Simulation summary

Crystal; Space group; Case; Theory; Remark; Formation energy [eV]; experiment
Cu; Fm-3m; neutral H interstitial, 27-atom cell, from the pure elements; DFT (LDA); doubtful: it includes the strain energy of another functional's geometry; -0.09; -
LaYTa2O8; C2; Y(Ta)[0] (site 1 of 2), 24-atom cell, from the pure elements; RPBE; doubtful: it includes the strain energy of another functional's geometry; 4.12; -
NiB; Cmcm; neutral B vacancy, 24-atom cell, B-rich; DFT (PBEsol); -; 0.25; -
TiNbRu2; P4/mmm; neutral Ti vacancy, 32-atom cell, from the pure elements; DFT (PBE); -; 2.38; -
GeSiC; P3m1; C(Ge)[0] (next to 4 C), 24-atom cell, from the pure elements; DFT (r2SCAN); doubtful: it includes the strain energy of another functional's geometry; 3.51; -
LaB12Pb; P4/mmm; V(B)[0] (site 1 of 3), 28-atom cell, from the pure elements; MACE-MPA-0 (machine-learned potential); -; 2.61; -
beta-RuP4; P-1; neutral Ru-on-P antisite (site 1 of 6), 30-atom cell, P-rich; DFT (r2SCAN); doubtful: it includes the strain energy of another functional's geometry; 4.96; -
Ta3Nb5N8; Pm; V(N)[0] (site 3 of 4), 32-atom cell, from the pure elements; DFT (PBEsol); -; 3.05; -
HfTaSi2; R-3m; neutral Ta vacancy, 28-atom cell, from the pure elements; DFT (PBE); doubtful: it includes the strain energy of another functional's geometry; 1.88; -
Li2Si; R-3m; neutral Li vacancy (11-fold site), 24-atom cell, Si-rich; DFT (PBEsol); -; 0.89; -
Ga4AsPSb2; Pm; P(i)[0], 32-atom cell, from the pure elements; DFT (PBE); -; 1.81; -
Ni2TlS2; I4/mmm; B(i)[0], 25-atom cell, from the pure elements; DFT (r2SCAN); doubtful: it includes the strain energy of another functional's geometry; 0.78; -
W3MoS8; Pmm2; neutral S-on-W antisite (site 1 of 3), 24-atom cell, from the pure elements; rev-vdW-DF2; -; 5.69; -
Mg2ZnO3; P-3m1; neutral Zn-on-Mg antisite, 24-atom cell, from the pure elements; DFT (PBE); doubtful: it includes the strain energy of another functional's geometry; 2.91; -
In2CS; R3m; V(S)[0], 28-atom cell, from the pure elements; DFT (PBEsol); -; 2.39; -
HInO2; Pmn21; V(H)[0], 32-atom cell, from the pure elements; DFT (PBE); -; 2.79; -
Y2ScAlN4; P2/m; V(Al)[0], 32-atom cell, from the pure elements; RPBE; doubtful: it includes the strain energy of another functional's geometry; 6.91; -
alpha-yttrium; -; Y(i)[0], 36-atom cell, from the pure elements; DFT (PBEsol); -; 2.57; -
fcc gold; -; V(Au)[0], 27-atom cell, from the pure elements; DFT (PBE); doubtful; 0.40; Au (Fm-3m): vacancy formation energy = 0.97 eV
W2S3Se; P3m1; F(i)[0], 24-atom cell, from the pure elements; DFT (LDA); doubtful: it includes the strain energy of another functional's geometry; 1.17; -
TaNb5AsP5; Cm; P(i)[0], 36-atom cell, from the pure elements; DFT (PBEsol); doubtful; 2.63; -
WMoS4; P-6m2; V(Mo)[0], 24-atom cell, from the pure elements; DFT (LDA); doubtful: it includes the strain energy of another functional's geometry; 7.13; -
WMoS2Te2; P-6m2; V(Mo)[0], 24-atom cell, from the pure elements; rev-vdW-DF2; doubtful; 2.53; -
4H hexagonal silver; -; V(Ag)[0] (site 2 of 2), 36-atom cell, from the pure elements; DFT (PBEsol); doubtful; 1.03; -
NbSiC2; R3m; V(C)[0] (next to 3 Nb and 1 Si), 28-atom cell, from the pure elements; MACE-MPA-0 (machine-learned potential); doubtful: it relaxed to a cell whose proportions differ from the given one's by over 8%; 0.38; -
La2Y2Lu2O9; P3m1; V(O)[0] (next to 1 Lu and 3 Y), 45-atom cell, from the pure elements; DFT (PBEsol); doubtful: it includes the strain energy of another functional's geometry; 6.79; -
AlInPSb; Pmm2; P(Al)[0], 32-atom cell, from the pure elements; DFT (PBEsol); -; 1.83; -
InAlO3; P63/mmc; neutral In interstitial, 30-atom cell, from the pure elements; DFT (PBEsol); -; 6.66; -
Hf2GeSiO8; I-4; V(O)[0] (next to 1 Ge), 24-atom cell, from the pure elements; DFT (PBE); -; 3.76; -
zinc metasilicate (ZnSiO3); C2/m; V(Si)[0], 30-atom cell, from the pure elements; DFT (PBEsol); -; 12.21; -
Pt10HgPbSi2; Pmmm; neutral Pb-on-Pt antisite (site 3 of 4), 28-atom cell, from the pure elements; DFT (PBEsol); -; 0.62; -
cubic barium zirconate; -; V(Zr)[0], 40-atom cell, from the pure elements; PW91; doubtful: it includes the strain energy of another functional's geometry; 15.84; -